Ga on Al's site in CuAl2 (I4/mcm) was studied in RPBE on r²SCAN geometries (remark: not checked against measurements), where its Ga impurity formation energy, referenced to bulk Ga and bulk Al equals 0.17 eV.
Interstitial F in TiSi2 (Cmcm) (most stable site, F taken from F2 gas) was studied in r²SCAN+rVV10 on rescaled r²SCAN geometries (remark: not checked against measurements), where its solution energy without ZPE correction equals 0.31 eV and its ZPE-corrected solution energy (ZPE from r2SCAN) equals 0.35 eV.
an added Na atom in a-TaN (relaxed from the largest voids, site-averaged) was studied in r2SCAN meta-GGA (remark: not checked against measurements; a learned potential made the glass), where its dissolution energy relative to bulk Na equals 0.62 eV.
Within r2SCAN meta-GGA, gold replacing nitrogen in titanium nitride (Fm3̄m) (chemical potentials bounded by the elemental phases or spontaneous vacancy formation, competing compounds not considered) (remark: not checked against measurements) is found to have a heat of solution of bulk gold at the Ti-rich limit of 5.44 eV and a heat of solution of bulk gold at the N-rich limit of 7.65 eV.
an added Cu atom in a-MgAl₂O₄ (defect charge 0, energetically preferred site of each cell, arithmetic mean over cells) was studied in r²SCAN+rVV10 on r²SCAN geometries (remark: not checked against measurements; a learned potential made the glass), where its dissolution energy relative to bulk Cu equals 2.83 eV and its insertion energy relative to an isolated Cu atom equals -1.31 eV.
one Zn interstitial in FSG (SiOF) with 7% F (charge state +1, EF at midgap, averaged over the lowest-energy site of each cell) was studied in r2SCAN meta-GGA (remark: not checked against measurements; the glass is a bond-switching model), where its dissolution energy relative to bulk Zn equals 2.19 eV and its insertion energy relative to an isolated Zn atom equals 0.71 eV.
an added Li atom in a-La₂O₃ (charge state +1, EF at midgap, averaged over the lowest-energy site of each cell) was studied in r²SCAN+rVV10 on r²SCAN geometries (remark: not checked against measurements; a learned potential made the glass; the glass settled further in some cells), where its dissolution energy relative to bulk Li equals -1.98 eV and its insertion energy relative to an isolated Li atom equals -3.60 eV.
Within r2SCAN meta-GGA, an extra Cu atom in organosilicate low-k glass (SiCOH) with one methyl group bonded to each Si (charge state -1, EF at midgap, averaged over the lowest-energy site of each cell) (remark: not checked against measurements; the glass is a bond-switching model) is found to have a dissolution energy relative to bulk Cu of 3.85 eV and an insertion energy relative to an isolated Cu atom of -0.05 eV.